Simulation summary

cubic pyrochlore Ca₂Ta₂O₇, gadolinium replacing calcium (Gd_Ca), 1 in 8 by PBEsol => lattice constant a 10.41 Å, average distance from the dopant site to its 2 nearest neighbors 2.217 Å, lattice volume change on a per-atom basis 0.053 %
YSc3In2N6 in P3m1, S substituting for N (site 1 of 6), 1 in 24 by r2SCAN => lattice constant a 3.295 Å, unit-cell edge length c 16.06 Å, average distance from the dopant site to its 6 nearest neighbors 2.480 Å, lattice volume change on a per-atom basis 2.112 %
w-boron nitride, copper substituting for boron, site fraction 1/24 by r2SCAN => lattice constant a 2.574 Å, unit-cell edge length c 4.237 Å, average distance from the dopant site to its 4 nearest neighbors 1.821 Å, lattice volume change on a per-atom basis 3.131 %
Sb₂Se₂Te in R3m, copper replacing antimony (Cu_Sb) (next to 3 Se and 3 Te), 1 in 14 by r2SCAN+rVV10 => lattice constant a 4.091 Å, unit-cell edge length c 29.72 Å, average distance from the dopant site to its 6 nearest neighbors 3.203 Å, lattice volume change on a per-atom basis -1.301 %
Mn₂₁Au₂C₆ in R3m, far pair by PBEsol (remark: doubtful) => lattice constant a 7.389 Å, unit-cell edge length c 17.88 Å, closest separation of the Au atom pair 4.310 Å
Sc3RhAl3Sn2, (10-10) film, about 12 Å thick (on the ordered crystal's own axes) by PBEsol => lattice constant a 4.113 Å, unit cell dimension b 6.937 Å, mean nearest-neighbour distance 2.674 Å, z_max − z_min of the atomic positions 10.37 Å
Sr5SSe4 in I4/mmm by HSE06 => lattice constant a 4.404 Å, unit-cell edge length c 31.11 Å, mass density 4.327 g cm⁻³, mean nearest-neighbour distance 3.082 Å, smallest interatomic separation 3.037 Å
ordered Sc₀.₂₅In₀.₂₅Ga₀.₅N in C2/m, cadmium replacing gallium (Cd_Ga), 1 in 8 by r2SCAN => lattice constant a 10.38 Å, unit cell dimension b 3.166 Å, unit-cell edge length c 5.410 Å, average distance from the dopant site to its 6 nearest neighbors 2.309 Å, lattice volume change on a per-atom basis 2.351 %